First-principles data

formula & symmetry & system & theory & remark & E$_{f}$ [eV atom⁻¹] \\
\hline
Nb1 Ni6 V1 & P$\bar{6}$m2 & - & DFT-PBEsol & - & -0.27 \\
Fe1 Mn4 Pd4 & C2/m & - & PET-OMat-S (machine-learned potential) & not the ground state & -0.06 \\
Ge1 Y1 & P6$_{3}$/mmc & initially NiAs-type & RPA@r²SCAN & - & -0.66 \\
Au1 La1 O1 S1 & Cmme & - & BLYP & doubtful: it includes the strain energy of another functional's geometry & -2.01 \\
As1 B1 Ga1 P1 & Pmm2 & - & DFT-PBEsol & - & -0.08 \\
Au4 Cu2 Y1 & I4/mmm & - & DFT-PBEsol & - & -0.39 \\
C1 In2 S1 & P$\bar{4}$m2 & - & DFT-PBEsol & - & 0.19 \\
Cs3Na6SbAs2O12 & I222 & - & DFT (r2SCAN) & - & -1.83 \\